{"compound": "ordered AlAs0.5P0.5", "space_group": "Pmc21", "system": "(010) surface plane, 20.4 Å thick layer", "method": "PBE+D3(BJ)", "remark": "doubtful: it includes the strain energy of another functional's geometry", "surface energy [J/m2]": 0.93}
{"compound": "ZrHf3CN", "space_group": "Amm2", "system": "(010) surface plane, 15.1 Å thick layer", "method": "PBEsol", "surface energy [J/m2]": 2.28}